Calculated properties

PBEsol run on ordered ZnTe0.875S0.125 [#156] finished: speed of sound (longitudinal, polycrystalline) = 3.886 km/s, shear sound speed (polycrystalline) = 2.085 km/s, Debye temperature from elastic constants = 231.9 K
PBEsol run on ZrCoGe [P4/nmm] finished: C33 = 298.3 GPa, C44 = 82.11 GPa, Poisson's ratio (Hill) = 0.269, speed of sound (longitudinal, polycrystalline) = 5.960 km/s, shear sound speed (polycrystalline) = 3.350 km/s, Debye temperature from elastic constants = 447.2 K
r2SCAN run on RbSrH2F [#123] finished: hole conductivity effective mass (directional harmonic mean) = 0.877 m_e
r2SCAN run on nickel nitride (Ni8N) [#225] finished: DOS within ~0.2 eV of E_F = 1.174 states/eV per atom, degree of spin polarisation around E_F = -50.87 %, maximum spin magnetic moment on a single atom = 0.827 μ_B
PET-OMat-S (machine-learned potential) run on Co3SiAl2 [#123] finished: G_H = 81.15 GPa, E_Hill = 212.3 GPa, C11 = 259.6 GPa, C12 = 146.7 GPa, C13 = 159.3 GPa, C33 = 216.0 GPa
HSE06 run on IrAlCu2 intermetallic [#99] finished: DOS within ~0.2 eV of E_F = 0.231 states/eV per atom, average band velocity magnitude at E_F = 7.897 10⁵ m/s
SevenNet-l3i5 (machine-learned potential) run on WRu3C4 [R3m] finished: volume = 12.0 Å³ per atom
vdW-DF-cx run on cesium cadmium thallium fluoride (CsCdTlF4) [#107] finished: volume = 20.1 Å³ per atom
r2SCAN run on zincblende CdTe finished: Poisson's ratio (Hill) = 0.344, speed of sound (longitudinal, polycrystalline) = 3.246 km/s, shear sound speed (polycrystalline) = 1.583 km/s, Debye temperature from elastic constants = 161.4 K [measured: Poisson's ratio 0.41 (zincblende), longitudinal speed of sound 3.4 km/s (zincblende, 300 K), transverse speed of sound 1.7 km/s (zincblende, 300 K), Debye temperature 162 K (cubic, 300 K)]
HSE06+D3(BJ) run on ordered PtS0.75Se1.25 [#156], +3% (0001) biaxial strain finished: calculated E_gap = 0.00 eV
rVV10 run on Ti3SSe5 [#156] finished: DOS within ~0.2 eV of E_F = 0.324 states/eV per atom, G_H = 23.09 GPa, E_Hill = 57.79 GPa, C11 = 108.5 GPa, C12 = 26.91 GPa, C13 = 17.36 GPa
MACE-MPA-0 (machine-learned potential) run on sodium aluminum selenide (NaAlSe2) [#5], ε_[010] = -2.4%, uniaxial finished: strain-induced change in total energy = 1.348 meV/atom, σ_uniaxial (tensile > 0) = -0.489 GPa
PBEsol run on ZrMoN [P4/nmm], -1% uniaxial strain along [110] finished: DOS within ~0.2 eV of E_F = 0.421 states/eV per atom, orientationally averaged unscreened plasma frequency = 5.172 eV, ρ_0λ averaged over transport directions = 11.57 10⁻¹⁶ Ω m², strain-induced change in total energy = 2.002 meV/atom, σ_uniaxial (tensile > 0) = -4.894 GPa
r2SCAN run on Ba2N2Cl [C2/c] finished: min. optical phonon freq. at Γ (imag. as negative) = 64.86 1/cm
optB86b-vdW+SOC run on VPdPt2 [P4/mmm] finished: DOS within ~0.4 eV of E_F = 1.045 states/eV per atom, maximum spin magnetic moment on a single atom = 1.326 μ_B, max. abs. orbital moment on a single atom = 0.042 μ_B
LDA run on Pb2SnSTe2 [#156] (remark: without LO-TO splitting) finished: highest optical phonon frequency at Γ = 180 1/cm